Calculated properties

Calculations on the reaction P-O + HBr → P-Br + H-O of one molecule with one P-O bond in BPSG with an atomic ratio B:P:Si = 3:2:14 (modeled as Si₂₈B₆P₄O₇₅) (r(P–O) = 1.56 Å, θ(P–O–B) = 110°, one bond selected for low ETS, attacked P CN = 4 (O), leaving O CN = 1 (B) + 1 (P)) with transition-state theory on r²SCAN+rVV10 (remark: not checked against measurements; the glass is a bond-switching model; other bonds change too; the highest of 3 saddles; the molecule is no longer intact at the start; rough, as the saddle's unstable mode wasn't resolved; a higher saddle may lie on the way; no tunnelling or back reaction) yield a log10 of the prefactor in s⁻¹ (including the zero-point term, 25 °C) of 10.7, a log10 of the prefactor in s⁻¹ (including the zero-point term, 400 °C) of 11.6 and a log10 of the prefactor in s⁻¹ (including the zero-point term, 900 °C) of 12.0. With transition-state theory on r²SCAN+rVV10, we obtain for the reaction Ge-Ge + HF → Ge-F + H-Ge of one molecule with one Ge-Ge bond in GeSe in non-crystalline form (at one 2.5 Å bond picked for a low product, with the attacked Ge bonded to 3 Se and 1 Ge, and the leaving Ge to 4 Ge at angles of 82°, 107° and 112° to the bond) (remark: not checked against measurements; a learned potential made the glass; no tunnelling or back reaction) a log10 of the prefactor in s⁻¹ (including the zero-point term, 25 °C) of 14.6, a log10 of the rate constant in s⁻¹ (once the molecule is beside the bond, 400 °C) of 5.0, a log10 of the rate per bond in s⁻¹ (in equilibrium with the gas at 1 bar, 400 °C) of -2.8, a log10 of the prefactor in s⁻¹ (including the zero-point term, 400 °C) of 13.8, a log10 of the rate constant in s⁻¹ (once the molecule is beside the bond, 900 °C) of 8.5 and a log10 of the rate per bond in s⁻¹ (in equilibrium with the gas at 1 bar, 900 °C) of 1.1. Calculations on the reaction Zn-O + H2O → Zn-OH + H-O of one molecule with one Zn-O bond in amorphous ZnSnO3 (at one 2.06 Å bond picked as typical, with the attacked Zn bonded to 5 O, and the leaving O to 2 Sn and 2 Zn at angles of 104°, 109° and 110° to the bond) with transition-state theory on r²SCAN+rVV10 (remark: not checked against measurements; a learned potential made the glass; other bonds change too; the highest of 2 saddles; the H passes by way of another atom; a higher saddle may lie on the way; no tunnelling or back reaction) yield a log10 of the prefactor in s⁻¹ (including the zero-point term, 25 °C) of 12.8, a log10 of the prefactor in s⁻¹ (including the zero-point term, 400 °C) of 13.2 and a log10 of the prefactor in s⁻¹ (including the zero-point term, 900 °C) of 13.3. Calculations on the reaction Se-Se + HCl → Se-Cl + H-Se of one molecule with one Se-Se bond in amorphous As2Se3 (at one 2.33 Å bond picked as typical, with the attacked Se bonded to 1 Se and 1 As, and the leaving Se to 1 Se and 1 As at an angle of 108° to the bond) with transition-state theory on r²SCAN+rVV10 (remark: not checked against measurements; a learned potential made the glass; the highest of 2 saddles; a higher saddle may lie on the way; no tunnelling or back reaction) yield a log10 of the prefactor in s⁻¹ (including the zero-point term, 25 °C) of 12.6, a log10 of the rate constant in s⁻¹ (once the molecule is beside the bond, 400 °C) of 2.7, a log10 of the rate per bond in s⁻¹ (in equilibrium with the gas at 1 bar, 400 °C) of -2.3, a log10 of the prefactor in s⁻¹ (including the zero-point term, 400 °C) of 12.6, a log10 of the rate constant in s⁻¹ (once the molecule is beside the bond, 900 °C) of 6.9 and a log10 of the rate per bond in s⁻¹ (in equilibrium with the gas at 1 bar, 900 °C) of 1.2. Calculations on the reaction Si-O + H2 → Si-H + H-O of one molecule with one Si-O bond in borosilicate glass with four B to 15 Si (modelled as Si30B8O72) (at one 1.63 Å bond picked for a low transition state and for a low product, with the attacked Si bonded to 4 O, and the leaving O to 1 B and 1 Si at an angle of 137° to the bond) with transition-state theory on r²SCAN+rVV10 (remark: not checked against measurements; the glass is a bond-switching model; no tunnelling or back reaction) yield a log10 of the prefactor in s⁻¹ (including the zero-point term, 25 °C) of 12.3, a log10 of the rate constant in s⁻¹ (once the molecule is beside the bond, 400 °C) of -3.2, a log10 of the rate per bond in s⁻¹ (in equilibrium with the gas at 1 bar, 400 °C) of -9.5, a log10 of the prefactor in s⁻¹ (including the zero-point term, 400 °C) of 12.0, a log10 of the rate constant in s⁻¹ (once the molecule is beside the bond, 900 °C) of 3.1 and a log10 of the rate per bond in s⁻¹ (in equilibrium with the gas at 1 bar, 900 °C) of -2.6. Calculations on the reaction Ge-Se + H2O → Ge-OH + H-Se of one molecule with one Ge-Se bond in GeSe₂ in non-crystalline form (representative scissile bond of 2.36 Å, attacked Ge center 4-fold coordinated by Se, departing Se 2-fold by Ge with a bond angle of 95°) with transition-state theory on r²SCAN+rVV10 (remark: not checked against measurements; a learned potential made the glass; a higher saddle may lie on the way; no tunnelling or back reaction) yield a log10 of the prefactor in s⁻¹ (including the zero-point term, 25 °C) of 12.8, a log10 of the rate constant in s⁻¹ (once the molecule is beside the bond, 400 °C) of 2.3, a log10 of the rate per bond in s⁻¹ (in equilibrium with the gas at 1 bar, 400 °C) of -0.3, a log10 of the prefactor in s⁻¹ (including the zero-point term, 400 °C) of 11.4, a log10 of the rate constant in s⁻¹ (once the molecule is beside the bond, 900 °C) of 5.7 and a log10 of the rate per bond in s⁻¹ (in equilibrium with the gas at 1 bar, 900 °C) of 2.1. With transition-state theory on r²SCAN+rVV10, we obtain for the reaction Si-H + NH3 → Si-NH2 + H2 of one molecule with one Si-H bond in silicon-rich hydrogenated amorphous silicon nitride (SiN:H) with 13% H (modelled as Si52N56H16) (at one 1.49 Å bond picked for a low product, with the attacked Si bonded to 1 H, 2 N and 1 Si, and the leaving H to 1 Si) (remark: not checked against measurements; the glass is a bond-switching model; no tunnelling or back reaction) a log10 of the prefactor in s⁻¹ (including the zero-point term, 900 °C) of 12.4. With transition-state theory on r²SCAN+rVV10, we obtain for the reaction Ge-O + HBr → Ge-Br + H-O of one molecule with one Ge-O bond in GeO₂ in non-crystalline form (for cleavage of one 1.74 Å bond selected for a low transition-state energy, where the attacked Ge has 4 O neighbors and the departing O has 2 Ge neighbors, with an Ge–O–Ge angle of 131°) (remark: not checked against measurements; a learned potential made the glass; rough, as the saddle's unstable mode wasn't resolved; the attacked bond doesn't fully break; a higher saddle may lie on the way; no tunnelling or back reaction) a log10 of the prefactor in s⁻¹ (including the zero-point term, 25 °C) of 12.9, a log10 of the rate constant in s⁻¹ (once the molecule is beside the bond, 400 °C) of 11.3, a log10 of the rate per bond in s⁻¹ (in equilibrium with the gas at 1 bar, 400 °C) of 5.8, a log10 of the prefactor in s⁻¹ (including the zero-point term, 400 °C) of 12.4, a log10 of the rate constant in s⁻¹ (once the molecule is beside the bond, 900 °C) of 11.7 and a log10 of the rate per bond in s⁻¹ (in equilibrium with the gas at 1 bar, 900 °C) of 5.7.